wurtzite GaN [P63mc], As on Ga's site, charge +2 / r²SCAN / As–N distance to the 4 nearest N neighbors: 1.84 Å / force constant k of the As–N stretch (4 nearest N atoms): 12.7 eV/Å²